Calculated properties

Within PBEsol, substitutional indium in α-Ti [P6$_{3}$/mmc, hexagonal] (remark: this method missed its lab check) is found to have a hydrostatic strain-induced shift in formation energy at ΔV/V = -1.5% of 44 meV, a hydrostatic strain-induced shift in formation energy at ΔV/V = +1.5% of -42 meV, a formation energy relative to the unstrained crystal at -2% biaxial strain in the (001) plane of 20 meV, a formation energy relative to the unstrained crystal at +2% biaxial strain in the (001) plane of 8 meV, a change in defect formation energy at -1% strain under uniaxial stress along [100] of 1 meV and a change in defect formation energy at +1% strain under uniaxial stress along [100] of 1 meV.

Within r2SCAN, c-Ge (Fd-3m) at a substitutional Sn doping level of 8.1×10²⁰ cm⁻³ (atomic fraction 1.85%) (periodic array of neutral dopants, at the undoped r2SCAN lattice, no spin-orbit coupling, conduction band edge taken at L) (remark: not checked against measurements) is found to have a number of delocalized host-band carriers per dopant atom of 0.00.

one Ag atom on free-standing monolayer h-BN with a four-atom hole (one N and its three neighbours) whose 6 rim atoms are replaced by O (where it lands, in a periodic sheet of 68 atoms) was studied in r2SCAN+rVV10, where its highest occupied eigenvalue aligned to the electrostatic vacuum potential on the atom's side equals -3.57 eV and its E$_{LUMO}$ − E$_{vac}$ (atom side) equals -2.29 eV.

W migration by the vacancy mechanism in Ru [P63/mmc] (on Ru's site, paired with a vacancy of Ru) was studied in PBEsol on r2SCAN geometries (remark: the same calculation in r2SCAN missed its lab check on differences between solutes), where its intrinsic diffusion activation energy (equilibrium vacancies) equals 5.45 eV and its activation energy for diffusion with a frozen-in vacancy concentration equals 2.41 eV.

Within transition-state theory on optB88-vdW//r2SCAN+rVV10, the reaction EtSH → SEt* + H* (by S-H scission, opening one of the surface's Si-O bonds; EtSH = ethanethiol) on amorphous SiO2 with 4.1 OH per nm² (1.45 nm² cell, gas at 10 Pa) (remark: r2SCAN+rVV10 missed its lab check on sticking probabilities; a lower path may exist; one patch of a glass that a learned potential made; the product can fall back, so it assumes a further step that takes 1 s; the slab has a lower form; with estimated vibrations) is found to have a log10 of the net turnover frequency in s⁻¹ at 150 °C, neglecting competing reactions of -14.1, a log10 of the net turnover frequency in s⁻¹ at 250 °C, neglecting competing reactions of -14.0, a log10 of the net turnover frequency in s⁻¹ at 350 °C, neglecting competing reactions of -14.0 and a log10 of the net turnover frequency in s⁻¹ at 450 °C, neglecting competing reactions of -13.9.

Within transition-state theory on rev-vdW-DF2//r2SCAN+rVV10 (no better than guessing on published processes), the initial uptake of tricarbonyl(trimethylenemethane)ruthenium with no inhibitor on bare NiSi(010), in the setting Pnma, whose b is the shortest axis versus amorphous SiO2 with 4.1 OH per nm² (precursor at 10 Pa) (remark: this method missed its lab check on sticking probabilities; first steps on ideal surfaces, not a film's selectivity; one patch of a glass that a learned potential made; the reference surface relaxed to a lower form; the slab has a lower form; this approach missed its lab check on selectivity; uptake on NiSi(010) may be too high) is found to have a log10(rate on NiSi(010) / rate on SiO$_{2}$) at 150 °C of 8.7.

W on Hf's site in HfZrO4 [Pc] (net spin 1 μB at charge -5 and 0 μB at charge -6) was studied in HISS (remark: one charge is never the lowest (negative U); the same atoms are lower as another defect; a lower electronic state was found; an unsure charge correction; such values missed their lab check), where its Franck–Condon energy E$_{FC}$ in final charge state -5, from the ground-state geometry of initial charge state -6 equals 1.13 eV, its electron–phonon coupling strength (Huang–Rhys factor) in charge state -5, from the geometry of charge state -6 equals 48, its ħω_eff, charge state q = -5, along the -5/-6 configuration coordinate equals 19 meV, its Franck–Condon energy E$_{FC}$ in final charge state -6, from the ground-state geometry of initial charge state -5 equals 1.23 eV, its electron–phonon coupling strength (Huang–Rhys factor) in charge state -6, from the geometry of charge state -5 equals 39 and its ħω_eff, charge state q = -6, along the -5/-6 configuration coordinate equals 26 meV.

Within RPBE on rescaled r2SCAN geometries, a single H atom inserted into amorphous Ti$_{37}$Al$_{27}$C$_{36}$ (in one cell, at the highest saddle of the easiest endless path, with nearby atoms Al 1.66, Ti 1.83, C 2.14 Å away, without zero-point energy) (remark: not checked against measurements; for H in metallic glasses such barriers are mostly above the measured ones; a learned potential made the glass) is found to have an activation energy of permeability (per atom, from H$_{2}$ gas) of 0.77 eV and an energy barrier to diffusion E$_{diff}$ of 1.05 eV.

an N vacancy with added O near the interface of SiO2 on the polar faces of GaN (1.3 Å into the GaN from interface 1, the Ga face, (0001), of GaN against SiO2) was studied in HSE06 (remark: one site in one model; shallow levels aren't counted; a charge that is stable in HSE06 wasn't tried in r2SCAN), where its preferred charge state in the p-type limit (Fermi level at the GaN VBM) equals 1 e and its thermodynamically stable charge state at E$_{F}$ = E$_{CBM}$ in GaN equals -1 e.

Within B2GP-PLYP-D3(BJ)//ωB97X-D3(BJ), gaseous IrCl(OH) (name: chloro(hydroxo)iridium) (remark: the doublet is spin-contaminated, so the true gap may differ much) is found to have a relative electronic energy of the doublet state (quartet = 0) of 0.34 eV.

the gas-phase protolysis SiH2Cl2 + HN(CH3)2 → SiHCl2N(CH3)2 + H2 was studied in ωB97M-V//ωB97X-D3(BJ), where its κ$_{Eck}$ at 100 °C for the highest-lying TS equals 6.8, its κ$_{Eck}$ at 200 °C for the highest-lying TS equals 2.8, its κ$_{Eck}$ at 300 °C for the highest-lying TS equals 1.9 and its κ$_{Eck}$ at 400 °C for the highest-lying TS equals 1.6.

a free-standing (110) film of 8 cation layers cut from cubic (fluorite, Fm-3m) CeO2 (with 1 H2O taken up on each face per 42 Å² cell) was studied in r2SCAN+rVV10 (remark: not checked against measurements; sensitive to the arrangement of H; the k-mesh can miss a band edge), where its bulk-referenced EA on the higher-vacuum-level side of the slab equals 4.21 eV and its χ (bulk CBM, lower-E$_{vac}$ side) equals 4.17 eV.